Calculated properties

cleavage of the Si–O bond by HF in water for the SiF3-OSiH3 cluster model of SiO2, 3 further explicit waters, etchant at 1 mol/L, associative path by DLPNO-CCSD(T)/CBS//B3LYP-D4 plus ωB97M-V/SMD solvation (remark: this method missed its lab check; the change with temperature is unreliable) -> log10 of the Eyring rate per bond in s⁻¹ (80 °C, 1 mol/L of etchant) 4.8
Si-Si bond cleavage in Si(SiH3)2F-SiH3 (a cluster model of silicon) by F⁻ in aqueous solution, 3 further explicit waters, etchant at 1 mol/L, associative path by DLPNO-CCSD(T)/CBS//B3LYP-D4 plus ωB97M-V/SMD solvation (remark: this method missed its lab check; the change with temperature is unreliable) -> log10 of the Eyring rate per bond in s⁻¹ (80 °C, 1 mol/L of etchant) -1.4
aqueous cleavage of the Ti-N bond of Ti(OOH)(OH)2-NHTi(OH)3 (a cluster model of titanium nitride in peroxide) by OH⁻, 3 further explicit waters, etchant at 1 mol/L, hydrolysis by r2SCAN-D4/SMD//B3LYP-D4 (remark: this method missed its lab check; the change with temperature is unreliable; the metal has fewer neighbors than in many solids, so may react far more easily than its film; the metal may hold too few waters; ωB97M-V's barriers on metals are below measured ones; forms with a further bridge, which can be much lower, were left out) -> log10 of the Eyring rate per bond in s⁻¹ (80 °C, 1 mol/L of etchant) 12.4
aqueous cleavage of the Si-C bond of Si(OH)3-CH2Cl (a cluster model of a low-k film, as made or after a plasma) by HF, 3 further explicit waters, etchant at 1 mol/L, associative path by r2SCAN-D4/SMD//B3LYP-D4 (remark: this method missed its lab check; the change with temperature is unreliable) -> log10 of the Eyring rate per bond in s⁻¹ (80 °C, 1 mol/L of etchant) -8.4
aqueous GeCl3-OGeH3 + H2O2 reaction (Ge–O cleaved, etchant O–O bond preserved, GeO2 cluster model), 3 further explicit waters, etchant at 1 mol/L, associative path by r2SCAN-D4/SMD//B3LYP-D4 (remark: this method missed its lab check; the change with temperature is unreliable) -> log10 of the Eyring rate per bond in s⁻¹ (80 °C, 1 mol/L of etchant) 4.4
H3O⁺-mediated Sc–O bond hydrolysis in ScF2(H2O)–OSc(OH)2(H2O) (Sc2O3 cluster model) in aqueous solution, 3 further explicit waters, etchant at 1 mol/L, hydrolysis by PBE0-D3(BJ)/SMD//B3LYP-D4 (remark: this method missed its lab check; the change with temperature is unreliable; the metal has fewer neighbors than in many solids, so may react far more easily than its film; the metal may hold too few waters; ωB97M-V's barriers on metals are below measured ones; forms with a further bridge, which can be much lower, were left out) -> log10 of the Eyring rate per bond in s⁻¹ (80 °C, 1 mol/L of etchant) 6.0, log10 of the Eyring rate per bond in s⁻¹ (160 °C, 1 mol/L of etchant) 6.9
breaking of the Si–O bond by aqueous HF in a Si(NH2)2(OH)-OSiH3 cluster representing silicon oxynitride, 3 further explicit waters, etchant at 1 mol/L, associative path by r2SCAN-D4/SMD//B3LYP-D4 (remark: this method missed its lab check; the change with temperature is unreliable; probably overstates the barrier, as another protonated group would leave first) -> log10 of the Eyring rate per bond in s⁻¹ (80 °C, 1 mol/L of etchant) 3.3
Si–O bond scission by the OH⁻ ion in water for the SiH(OSiH3)2–OSiH3 cluster model of hydrogen silsesquioxane (HSQ), 3 further explicit waters, etchant at 1 mol/L, associative path by ωB97M-V/C-PCM//B3LYP-D4 (remark: this method missed its lab check; the change with temperature is unreliable) -> log10 of the Eyring rate per bond in s⁻¹ (80 °C, 1 mol/L of etchant) 5.5
cleavage of the Si–O bond in Si(CH3)(OH)2-OSi(OH)3, a molecular model of low-k organosilicate glass, by the F⁻ ion in water, 3 further explicit waters, etchant at 1 mol/L, associative path by r2SCAN-D4/SMD//B3LYP-D4 (remark: this method missed its lab check; the change with temperature is unreliable) -> log10 of the Eyring rate per bond in s⁻¹ (80 °C, 1 mol/L of etchant) 3.0
the aqueous cleavage of the Si-N bond of Si(NHSiH3)2F-NHSiH3 (a cluster model of silicon nitride) by NH3, 3 further explicit waters, etchant at 1 mol/L, associative path by LC-ωPBE-D3(BJ)/SMD//B3LYP-D4 (remark: this method missed its lab check; the change with temperature is unreliable; ωB97M-V's Si-N barriers are far below those from measured etch rates) -> log10 of the Eyring rate per bond in s⁻¹ (80 °C, 1 mol/L of etchant) -0.5
aqueous cleavage of the Si-Si bond of Si(OSiH3)(SiH3)(OH)-SiH3 (a cluster model of silicon with oxygen) by HF2⁻, 3 further explicit waters, etchant at 1 mol/L, associative path by r2SCAN-D4/SMD//B3LYP-D4 (remark: this method missed its lab check; the change with temperature is unreliable) -> log10 of the Eyring rate per bond in s⁻¹ (80 °C, 1 mol/L of etchant) 4.2
reaction of the F⁻ anion with Si(OH)3–OSi(OH)3 (model compound for SiO2) that cleaves the Si–O linkage in water, 3 further explicit waters, etchant at 1 mol/L, associative path by ωB97M-V/C-PCM//B3LYP-D4 (remark: this method missed its lab check; the change with temperature is unreliable) -> log10 of the Eyring rate per bond in s⁻¹ (80 °C, 1 mol/L of etchant) 4.7